First-principles data

Within DFT (r2SCAN), PtLaSi₃ (I4mm) is found to have a calculated band gap Eg of 0.00 eV.